DFT results

- CaTi2O4-type magnesium aluminate: r²SCAN+rVV10 E_form -3.22 eV atom⁻¹; vs measured: MgAl2O4 (spinel, Fd-3m): formation enthalpy -549.5 kcal/mol (298.15 K, activity-corrected Al-Mg melt equilibrium)
- Sc2SnSb (space group R-3m): LDA E_form -0.77 eV atom⁻¹
- Cd5S2Te3 (space group I-4m2): PBEsol+D3(BJ) E_form -0.40 eV atom⁻¹
- InAsS₄ (space group I4̄, no. 82): LDA E_form -0.30 eV atom⁻¹
- Mg₂HgGe (space group Fm3̄m, no. 225): BLYP E_form -0.18 eV atom⁻¹
- ScAgTe₂ (space group P3m1, no. 156): HSE06 E_form -0.97 eV atom⁻¹
- CaSn₃Se₄ (space group Pm3̄m, no. 221): rVV10 E_form -0.87 eV atom⁻¹
- Heusler MnCo₂Ti: revTPSS (remark: doubtful: it includes the strain energy of another functional's geometry) E_form -0.31 eV atom⁻¹
- ordered ZnSe₀.₃₇₅Te₀.₆₂₅ (space group P3m1, no. 156): PET-OMAD-S (machine-learned potential) E_form -0.48 eV atom⁻¹
- NaLiCdSnS₃Se (space group P1, no. 1): PBEsol E_form -0.78 eV atom⁻¹
- Ba₂CaB₂S₆ (space group C2/m, no. 12): r2SCAN E_form -1.64 eV atom⁻¹
- La3P2S (space group Immm): PBEsol E_form -1.85 eV atom⁻¹
- MgPb₃SnSe₅ (space group R3m, no. 160): PET-OMAD-S (machine-learned potential) E_form -0.64 eV atom⁻¹
- Ca₃In₂Al (space group P4/mmm, no. 123): PBEsol E_form -0.40 eV atom⁻¹
- Ta₂GaGe (space group R3m, no. 160): RPA@r²SCAN E_form -0.09 eV atom⁻¹
- half-Heusler HfPtGe (space group F-43m): rev-vdW-DF2 E_form -0.96 eV atom⁻¹
- calcium fluoride (CaF₂) (space group P4₂/mnm, no. 136): AM05 (remark: doubtful: it includes the strain energy of another functional's geometry) E_form -3.83 eV atom⁻¹; vs measured: CaF2 (fluorite, Fm-3m): formation enthalpy -1215 kJ/mol (298 K)
- ScAgZnAl (space group F-43m): HSE06 E_form -0.33 eV atom⁻¹
- RbSrMg₄ (space group F4̄3m, no. 216): MACE-MPA-0 (machine-learned potential) E_form 0.08 eV atom⁻¹
- WMo₂Cr (space group F4̄3m, no. 216): HSE06 E_form 0.30 eV atom⁻¹
- GeGaSbSe (space group P3m1, no. 156): r²SCAN+rVV10 E_form -0.26 eV atom⁻¹
- TiNbAs (space group P4/nmm, no. 129): MS-PBEl (remark: doubtful: it includes the strain energy of another functional's geometry) E_form -0.70 eV atom⁻¹
- VMn₂ (space group I4/mmm, no. 139): PBEsol E_form -0.14 eV atom⁻¹
- CaFeMnP₂ (space group I4̄m2, no. 119): RPA@PBEsol (remark: doubtful: it includes the strain energy of another functional's geometry) E_form -0.73 eV atom⁻¹